Computed values

- low-density amorphous InGaZnO4 (5.24 g/cm³), O atom (bonded to 1 In and 2 Ga; to 2 In and 2 Ga without the defect; 2.92 Å from the defect) at an O vacancy holding two H (charge +2; as one H on metal and a hydroxyl; the missing O was bonded to 2 In and 2 Zn; nearest metals Zn at 1.9 Å, Zn at 2.0 Å, In at 2.3 Å, In at 2.7 Å and Ga at 3.5 Å): r²SCAN (remark: such values missed their lab check; a learned potential made the glass) ¹⁷O QCC (C_Q) -2.43 MHz, quadrupolar asymmetry 0.81